Q: What does r²SCAN with semicore states give for an O atom (bonded to 3 In and 1 Ga at 1.82 to 2.43 Å) in amorphous InGaZnO4 (cooled at 3 K/ps) (defect-free, quenched sample 4) (remark: such values missed their lab check; a learned potential made the glass)?
A: The ¹⁷O quadrupolar coupling constant C_Q is 4.27 MHz.